{"formula": "LiInO2", "sg": "I41/amd", "case": "interstitial H", "xc": "r2SCAN, against HSE06's band edges", "formation energy of interstitial H⁺ with the Fermi level at the valence band maximum (H₂ gas reference) [eV]": -1.54}
{"formula": "AlSi2AsTe6", "sg": "R3", "case": "interstitial H", "xc": "r2SCAN+rVV10, against HSE06's band edges", "formation energy of interstitial H⁺ with the Fermi level at the valence band maximum (H₂ gas reference) [eV]": 0.89}
{"formula": "InAlO₃", "sg": "#62", "case": "hydrogen at an interstitial site", "xc": "r2SCAN, against HSE06's band edges", "formation energy of interstitial H⁺ with the Fermi level at the valence band maximum (H₂ gas reference) [eV]": -1.44}